DFT results

triclinic BaCaPbSe$_4$Sr (P$\bar{1}$), ordered variant in P$\bar{1}$ | PET-MAD-S 1.6+D3(BJ) (machine-learned potential) | shear modulus (VRH average): 29.59 GPa | Hill-averaged Young's modulus: 73.52 GPa | maximum zone-centre vibrational frequency of the computational cell: 206.9 cm⁻¹ | energy difference ΔE with respect to the P2/m ordered configuration: -13.99 meV per atom | Poisson's ratio ν$_H$ in the Hill approximation: 0.242 | longitudinal sound speed in the polycrystalline material: 4.001 km/s
trigonal Pt$_3$S$_5$Se$_5$Ti$_2$ (P3m1) | MS-B86bl | average DOS within approximately ±0.4 eV of the Fermi level: 0.230 states/eV per atom
Fe3PtNi12 (P4/mmm) | DFT (r2SCAN) | crystallographic density D$_x$: 9.974 g/cm^3 | avg. NN distance r$_{NN}$: 2.476 Å | unit-cell parameter a: 3.549 Å | cell parameter along the c axis: 14.10 Å | average nearest-neighbor distance at the 12-coordinate Pt site: 2.552 Å
orthorhombic N$_3$Zr$_4$ (Cmmm) | DFT (r2SCAN) | unit-cell parameter a: 6.478 Å | cell length b: 9.169 Å | cell parameter along the c axis: 3.264 Å | crystallographic density D$_x$: 6.970 g/cm^3 | avg. NN distance r$_{NN}$: 2.264 Å | shortest N–neighbor distance in the first coordination shell: 2.249 Å
WZnSi2 (I-4m2), on the lattice of WZnAl2 | hybrid DFT (HSE06) | calculated E$_g$: 0.00 eV
orthorhombic CoPdPt (Imm2) | MACE-MPA-0 (machine-learned potential) (remark: without LO-TO splitting) | highest-frequency Γ mode without LO–TO splitting: 180 cm⁻¹
orthorhombic SSe$_2$TeZn$_4$ (Pmm2) | PET-MAD-S 1.6 (machine-learned potential) | shear modulus (VRH average): 29.41 GPa | Hill-averaged Young's modulus: 75.67 GPa | Poisson's ratio ν$_H$ in the Hill approximation: 0.286 | longitudinal sound speed in the polycrystalline material: 4.358 km/s | v$_t$ (polycrystal): 2.384 km/s | θ$_D$^el: 277.4 K
monoclinic CaO$_4$Sr (C2) | DFT (r2SCAN) | unit-cell parameter a: 7.021 Å | cell length b: 3.741 Å | cell parameter along the c axis: 7.241 Å | crystallographic density D$_x$: 3.802 g/cm^3 | avg. NN distance r$_{NN}$: 1.819 Å | lattice angle β of the conventional cell: 118.3 °
FeCo2Ni2 (R3m), -1.5% biaxial strain in the (0001) plane | hybrid DFT (HSE06) | magnetic moment: 1.77 μB/atom
monoclinic Ge$_2$H$_4$O$_2$SSe (Pc) | DFT-PBEsol (remark: doubtful: it includes the strain energy of another functional's geometry) | formation energy: -0.25 eV atom⁻¹
rhombohedral Br$_3$IrTe$_6$ (R$\bar{3}$c) | rev-vdW-DF2 | hole effective mass m$_h$* harmonically averaged over directions: 0.642 mₑ
tetragonal Al$_5$FeHf (P4/mmm), -2.4% isotropic strain within the (110) plane | DFT-PBEsol | strain energy: 14.43 meV per atom | direction-averaged in-plane stress σ$_{ip}$ (positive for tension): -6.089 GPa